Q: What does rev-vdW-DF2 give for HNiPr$_2$ adsorbed on the clean Cu(111) surface (molecular adsorbate, areal density 1.14 nm⁻²)?
A: The shortest bond from adsorbate N to surface Cu is 2.24 Å.